Simulation summary

## perovskite-type CaTiO₃ in which neodymium replaces 4 of the calcium atoms and aluminum replaces 4 of the titanium atoms in 8 formula units, one quasi-random realization, no residual stress
DFT-PBEsol results
remark: not checked against measurements; the perovskite cell's tilts and polarity may come from its cation order
ΔE vs. 0.5 CaTiO₃ (perovskite) + 0.5 NdAlO₃ (perovskite): 58.5 meV per formula unit